{"formula": "the reaction Si(CH3)(OC(CF3)(CHC(CF3)(O)))* → SiOC(CF3)(CHC(CF3)(O))* + CH3* on Ru(0001)", "xc": "rev-vdW-DF2", "remark": "not checked against measurements", "reaction energy (each species adsorbed separately) [eV]": 0.28}
{"formula": "splitting of adsorbed (CH₃)₃CN into adsorbed CH₃C(CH₂)(CH₃)N and one hydrogen adatom on the silicon-terminated (101̄1) plane of hexagonal MoSi₂", "xc": "rev-vdW-DF2", "remark": "not checked against measurements", "reaction energy (each species adsorbed separately) [eV]": 0.22}